DFT results

According to PBE, Ag (elemental silver) has a directionally averaged bare plasma frequency of 9.230 eV and a ρ × λ (directional average) of 8.338 10⁻¹⁶ Ω m². In the lab, Ag (Fm-3m) shows a plasma energy of 9.12 eV (Drude model).